DFT results

| Crystal | Symmetry | Case | Theory | Remark | Enthalpy with the P63/mmc phase taken as zero [meV/atom] |
|---|---|---|---|---|---|
| Mn | Fm-3m | at 10 GPa | CHGNet 0.3.0 (machine-learned potential) | - | 2.13 |
| zinc blende NbN | - | at 1.5 GPa | WC | doubtful: it includes the strain energy of another functional's geometry | 317.5 |